compound & space group & system & theory & remark & result \\
\hline
N on O's site with added H near the interface of amorphous Al2O3 on amorphous InGaZn4O7 & - & 0.3 Å into the amorphous Al2O3 from interface 1 & HSE & one site in one model & total spin moment in charge state -2 0.00 Bohr magnetons \\
N$_{2}$H$_{4}$/Ru(0001) precovered with hfac at a density of 1.3 nm⁻² & - & 1.59 nm² cell, hfac: hexafluoroacetylacetonate & rev-vdW-DF2 & this method missed its lab check on clean surfaces; the clean surface's cell may differ in width & change in adsorption energy relative to the clean surface (positive = weaker binding) -0.76 eV \\
2H-aluminum nitride & - & Li–Ge complex (LiAl–GeAl), in its lowest form at each charge & HSE & not checked against measurements & lowest eigenvalue of the elastic dipole tensor in charge state 0 (positive for lattice expansion) 2.4 eV; second-largest principal component of the elastic dipole tensor for charge state 0 (positive if the defect expands the lattice) 6.1 eV; largest eigenvalue of the defect force-dipole tensor at charge 0 (positive when the defect expands the lattice) 6.3 eV \\
Sn(NMe2)4 adsorbed on amorphous HfO2 with 6.7 F per nm² & - & coverage 0.84 per nm², intact & r2SCAN+rVV10 & one small patch, and a learned potential made the glass; the surface is metastable, as it has a lower form & net charge of the adsorbed species by Bader partitioning 0.18 e; vacuum level shift upon adsorption -1.35 eV \\
AuAl$_{2}$ (purple gold) & #225 & vacancy-assisted Sc migration, on Al's site, paired with a vacancy of Al & r²SCAN & - & Bader charge on Sc at the saddle point 1.64 e; magnetic moment of Sc at the transition state 0 Bohr magnetons; V$_{rel}$ (saddle point) 8.9 Å^3; closest Sc-Au contact in the saddle-point configuration 2.67 Å; closest Sc-Al contact in the saddle-point configuration 3.07 Å \\
oxygen vacancy (V_O) close to the interface between amorphous Y$_{2}$O$_{3}$ and amorphous SiO$_{2}$ & - & 1.3 Å into the amorphous Y2O3 from interface 1, total charge 0, reaction: among the atoms of the O vacancy + H2, a step that breaks Y-O, Y-H, Y-O and Y-H and forms Y-H, Y-O, Y-H and Y-H & HISS & one path at one site in one model; a more direct path may be much lower; an end point may not be fully relaxed; more than one step, with one saddle converged; the path dips below its end; not checked against measurements & reverse activation energy 1.34 eV \\
parallel bilayer of CdI2-type ZnI2 sliding from AbC AbC to AbC BcA stacking & - & sites lettered from the bottom, anions in capitals & r2SCAN+rVV10 & not checked against measurements; rough, as the fitted sliding curve is poor & barrier to interlayer sliding from the AbC AbC stacking order 14.83 meV per unit cell; sliding barrier per unit area out of AbC AbC stacking 1.052 meV Å⁻²; sliding barrier out of AbC BcA stacking 11.79 meV per unit cell \\
a-In-Zn-O (cation ratio In:Zn = 1:5) & - & O atom (bonded to 4 Zn; 3.27 Å from the defect) at an O vacancy with one H 3.5 Å away (charge -1; as H on metal; the missing O was bonded to 1 In and 3 Zn; the metals nearest to the vacant site are In at 1.6 Å, Zn at 1.9 Å, Zn at 2.6 Å, Zn at 2.6 Å and Zn at 3.0 Å) & r²SCAN & such values missed their lab check; a learned potential made the glass; metals trap two of the electrons, and in HSE06 such forms are almost never as stable as charge +1; includes a lasting rearrangement of the glass & NQCC C_Q for ¹⁷O 3.04 MHz; quadrupolar asymmetry 0.60 \\
pristine (101) facet of anatase TiO$_{2}$ & - & surface Ti atom (bonded to 5 O, and to N of the adsorbate; 0.7 Å below the adsorbate-free surface's top heavy atom) beside the adsorbed product of the step Hf(NMe2)3* → Hf(NMe2)2* + NMe2* (earlier: Hf(NMe2)4 dissociates at its bond to NMe2), coverage 0.86 per nm² & r2SCAN ΔSCF on r2SCAN+rVV10 geometries & its lab check passed, but had no case like this; its calibration, in a metal, may not carry over; the product may have lower forms; less sure, as electrons probably drifted into a level that the hole pulls down; less sure for a transition metal in a compound & Ti 2p3/2 BE (vs. E$_{vac}$ of the adsorbate-free surface, one-point calibration to experiment) 462.83 eV \\
clean Ge(100)-p(2×2) surface with asymmetric dimers & - & Co atom (bonded to 7 C, and to Ge of the surface) of intact adsorbed CoCp(CO)2, coverage 0.78 per nm² & r2SCAN ΔSCF on r2SCAN+rVV10 geometries & its lab check passed, but had no case like this; its calibration, in a metal, may not carry over; less sure, as electrons probably drifted into a level that the hole pulls down; less sure for a transition metal in a compound & Co 2p3/2 BE (vs. E$_{vac}$ of the adsorbate-free surface, one-point calibration to experiment) 786.08 eV \\
isolated Pt adatom on W(110) under 3% biaxial tensile strain & - & - & RPBE & the same calculation in r2SCAN+rVV10 missed its lab check on metal adatoms & adsorption energy relative to the free atom (negative = bound) -5.982 eV \\
adsorbed Ta monomer on the clean (0001) surface of beta-Si$_{3}$N$_{4}$ & - & unreacted with the surface & rev-vdW-DF2 & the same calculation in r2SCAN+rVV10 missed its lab check; the intact adatom is only metastable; the surface is metastable, as it has a lower form & binding energy relative to the free atom (positive = bound) 8.31 eV \\
YAG (yttrium aluminum garnet) & - & substitutional Pd on the Al site (PdAl), on the 16a site with 6 O neighbours at a mean 1.92 Å & DD-RSH-CAM & - & d$_{min}$(Pd–O), q = +1 1.96 Å; off-centre displacement of the Pd atom at charge +1 0.00 Å; d$_{min}$(Pd–O), q = 0 2.01 Å; off-centre displacement of the Pd atom at charge 0 0.00 Å; d$_{min}$(Pd–O), q = -1 2.17 Å; off-centre displacement of the Pd atom at charge -1 0.00 Å \\
t-phase HfO$_{2}$ (space group P42/nmc) with 6.25 cation% Ca and 12.5 cation% Ta & - & stress-free, one quasi-random Hf26Ta4Ca2O64 cell & HSE06 on r2SCAN+rVV10 geometries & the same calculation in r2SCAN+rVV10 missed its lab check; the tetragonal cell is distorted, and is tetragonal only on average & relative energy (polar Pca2_1 phase = 0) 33.6 meV per formula unit \\
clean NiSi(010) slab (Miller indices referred to the Pnma cell with b shortest) & - & surface Si atom (bonded to 4 Ni, and to S of the adsorbate; level with the adsorbate-free surface's top heavy atom) beside reacted BuSH (split into C4H9S (on Si) and H (on Si)), coverage 0.89 per nm² & r2SCAN ΔSCF on r2SCAN+rVV10 geometries & its lab check passed, but had no case like this; the thin slab distorts; the surface is metastable, as it has a lower form; other products may be lower & Si 2p3/2 BE (vs. E$_{F}$, one-point calibration to experiment) 99.46 eV; Si 2p3/2 core-level shift with respect to the substrate line -0.11 eV; initial-state part of BE(Si 2p3/2) − BE(substrate Si 2p3/2) 0.02 eV; screening component of the substrate-referenced silicon 2p3/2 binding-energy shift -0.13 eV \\
hydrolysis of the Si-Si bond in SiF$_{3}$-SiH$_{2}$SiH$_{3}$ (a cluster model of silicon) in aqueous solution & - & 3 further explicit waters, in pure water, associative path & r2SCAN-D4/SMD//B3LYP-D4 & this method missed its lab check & Gibbs energy of activation at 25 °C taken as the largest increase from the reactants or any preceding minimum 74.8 kJ mol⁻¹; log10 of the reaction rate per bond in 1/s from the Eyring equation for pure water at 25 °C -0.3 \\
outdiffusion of sulfur at the Mo$_{3}$Si(110) surface with Si termination & - & 1.5 S atoms/nm², from its most stable site 2.15 to 4.3 Å deep to that up to 2.15 Å deep & RPBE + harmonic transition-state theory on rescaled rev-vdW-DF2 geometries and vibrations & not checked against measurements; metastable, as a structure with a displaced host atom lies over 1 eV lower & common logarithm of the first-order rate constant (s⁻¹) at 200 °C 3.0; common logarithm of the first-order rate constant (s⁻¹) at 300 °C 4.7; common logarithm of the first-order rate constant (s⁻¹) at 400 °C 5.9 \\
PtAl$_{2}$ (platinum dialuminide) & #225 & free-standing [110] nanowire (d = 1.14 nm), 25 atoms per repeat, as Al16Pt9, 300 K, current along the wire & RPBE on rescaled r2SCAN geometries & not checked against measurements & ballistic quantum conductance at ΔE$_{F}$ = -0.2 eV 7.36 G₀; ballistic quantum conductance at ΔE$_{F}$ = -0.1 eV 8.72 G₀; ballistic quantum conductance at ΔE$_{F}$ = +0.1 eV 6.58 G₀; ballistic quantum conductance at ΔE$_{F}$ = +0.2 eV 6.70 G₀ \\
aqueous complex formation ([Ba(H$_{2}$O)$_{9}$]^2+ + HPO$_{4}$^2- = [Ba(HPO$_{4}$)(H$_{2}$O)$_{7}$] + 2 H$_{2}$O) & - & ligand, in any protonation state: phosphate & ωB97M-V/C-PCM//B3LYP-D4 with no outer waters & the same calculation in ωB97M-V/SMD missed its lab check & log10 of the stability constant at 25 °C 13.6 \\
Sc-doped antipolar orthorhombic Pbca ZrO$_{2}$ with 12.5% Sc on the cation sites and 3.12% charge-compensating O vacancies on the O sites & - & clamped to the polar phase's (001) plane at +2% biaxial strain, in its own lowest orientation, one quasi-random Zr28Sc4O62 cell & HSE06 on r2SCAN+rVV10 geometries & not checked against measurements; the polar phase is strongly distorted & total energy difference with respect to the Pca2_1 ferroelectric film -6.6 meV per formula unit \\
five-coordinate site of ScF$_{3}$(100) & - & ligand transfer F* + SiCl3(CH3) → Cl* + SiFCl2(CH3), which hands Cl to a top Sc atom (originally bonded to 5 F), 1.62 nm² cell & r2SCAN+rVV10 & this method missed its lab check on barriers; the barrier may be largely the molecule's release from another site & E(TS) − E(adsorbed state) 0.30 eV; energy of the TS referenced to the separated reactants -0.51 eV; backward barrier from the adsorbed product state 0.49 eV \\
pair of neutral Re and Tl atoms in vacuum & - & lowest electronic state found, head-on collision, by centre-of-mass energy & scalar-relativistic r2SCAN & not checked against measurements & closest-approach distance at 300 eV 1.031 Å; closest-approach distance at 1000 eV 0.785 Å; closest-approach distance at 3000 eV 0.592 Å \\
silicon (111) surface, initially bare with a (2×2) adatom and rest-atom structure, with 15.6 × 10¹⁴ F atoms/cm² adsorbed & - & 1.53 nm² cell & r2SCAN+rVV10 & a rebuilt layer, which a real surface needn't reach; from a provisional projection & mean ICOHP before the modification step for the back bonds to silicon that remain intact, at a lifted surface silicon atom bonded to 3 of the added fluorine atoms -5.29 eV; avg. ICOHP, intact back bonds to Si (modified surface, lifted surface Si bonded to 3 added F) -6.47 eV \\
hydroxylated monoclinic ZrO2(-111), with 4.5 bridging OH per nm² & - & C atom (in C12H29N3Ta; bonded to 3 H and C; one of 7 alike) of the adsorbed product of the step O-H* + Ta(NtBu)(NEt2)3 → O-Ta(NtBu)(NEt2)2* + HNEt2, coverage 0.75 per nm² & r2SCAN ΔSCF on r2SCAN+rVV10 geometries & its lab check passed, but had no case like this; the product may have lower forms & C 1s BE (vs. E$_{vac}$ of the adsorbate-free surface, one-point calibration to experiment) 289.27 eV \\
a-InGaZnO (In:Ga:Zn = 1:4:1) & - & mean spectrum of 8 random O atoms, defect-free, quenched sample 1, 1 eV broadening, energy scale calibrated to ZnO's measured peak & r2SCAN with half a core hole & such values missed their lab check; a learned potential made the glass & oxygen K-edge photoabsorption onset (defined by σ reaching 0.25 Mb) 532.69 eV; centre of gravity of the oxygen K-edge X-ray absorption spectrum over 528–548 eV 539.05 eV; 1st peak energy in O K-XANES (of 2 peaks) 536.1 eV; O K-edge NEXAFS peak energy (2nd peak out of 2) 537.6 eV \\
a-In-Zn-O (cation ratio In:Zn = 1:1) & - & O atom (bonded to 1 In and 2 Zn; to 2 In and 2 Zn without the defect; 3.12 Å from the defect) at an O vacancy (charge +2; the missing O was bonded to 1 In and 2 Zn; nearest metals Zn at 2.1 Å, Zn at 2.1 Å, In at 2.5 Å, In at 3.4 Å and Zn at 3.5 Å) & r²SCAN & not checked against measurements; a learned potential made the glass; without the cell's charged background, about 0.2 eV higher per unit of positive charge; with the core hole its sign may differ & initial-state contribution to the O 1s binding energy shift from the average over O atoms in the defect-free film -0.11 eV; O 1s BE shift (initial state only, same atom, defective minus pristine) -0.17 eV \\
MoC (molybdenum monocarbide) & #187 & vacancy-assisted Ni migration, on C's site, paired with a vacancy of C & r²SCAN & - & QTAIM charge of Ni in the ground-state configuration -0.49 e; Ni magnetic moment in the lowest-energy configuration 0 Bohr magnetons; defect relaxation volume in the ground state 7.5 Å^3; shortest Ni-Mo distance in the lowest-energy state 2.29 Å; shortest Ni-C distance in the lowest-energy state 2.82 Å \\
the gas-phase reaction MoH2Cp2 + Si(OCH3)(OSiH3)3 → MoH2(CH3O)Cp + Si(OSiH3)3(cyclo[CHCHCHCHCH]) & - & second reactant: a molecular model of a methoxy group; surface modeled: silica & transition-state theory with Eckart tunneling on PW6B95-D3(BJ)//ωB97X-D3(BJ) & not checked against measurements & log₁₀ of the rate coefficient in cm³ molecule⁻¹ s⁻¹ at 100 °C in the high-pressure limit -46.7; log₁₀ of the rate coefficient in cm³ molecule⁻¹ s⁻¹ at 200 °C in the high-pressure limit -40.6; log₁₀ of the rate coefficient in cm³ molecule⁻¹ s⁻¹ at 300 °C in the high-pressure limit -36.5; log₁₀ of the rate coefficient in cm³ molecule⁻¹ s⁻¹ at 400 °C in the high-pressure limit -33.6 \\
shorted Hf$_{0.5}$Zr$_{0.5}$O$_{2}$-based FeCAP (Pca21 phase, (111) orientation) with Pt(111) electrodes & - & 6 cation planes thick, ordered alloy, fcc Pt strained to fit the film, abrupt single-domain model, polarization counted from cubic fluorite, with W in place of all the outermost cations and 1 O added for each outermost cation at its top interface & RPBE on r2SCAN+rVV10 geometries & not checked against measurements; an electrode reconstructed; sensitive to spin; such voltages were far off in lab checks, mostly with the wrong sign & built-in potential difference at zero D field (electron SBH, top minus bottom) -0.29 V \\
4H-silicon carbide & - & substitutional Al on the C site (AlC), 4H polytype, hexagonal (h) C site, charge +4, 1 unpaired electron, Al relaxed off the site, like an interstitial beside a vacancy, no free-carrier scattering, averaged over directions & PBEsol (partly with r2SCAN force constants) + T-matrix and Boltzmann transport & the same calculation in r2SCAN missed its lab check on dopants that give free carriers; the defect's scattering is probably a little low; leaves out scattering by the defect's spin or reorientation; rough, as its electronic state depends on the k-points; sensitive to a small gap between the defect's levels & k$_{L}$ (300 K, defect conc. 1e17 cm⁻³) 420 W/(m·K); lattice thermal conductivity (LTC) with 1 × 10^18 defects/cm^3 at room temperature 385 W/(m·K); κ$_{L}$ at room temperature with 1 × 10¹⁹ defects/cm³ 265 W/(m·K); lattice contribution to the thermal conductivity at room temperature with 1 × 10²⁰ defects per cm³ 118 W/(m·K) \\
antipolar orthorhombic (Pbca) HfO2 with Sc on 12.5% of the cation sites and compensating vacancies on 3.12% of the O sites & - & clamped to the polar phase's (001) plane at -2% biaxial strain, in its own lowest orientation, one quasi-random Hf28Sc4O62 cell & GGA-PBEsol & not checked against measurements & total energy difference with respect to the Pca2_1 ferroelectric film -38.2 meV per formula unit \\
ordered In$_{0.25}$Al$_{0.75}$P & #215 & substitutional Sn on the Al site (SnAl), an ordered alloy & DD-RSH-CAM & - & d$_{min}$(Sn–P), q = 0 2.56 Å; off-centre displacement of the Sn atom at charge 0 0.08 Å \\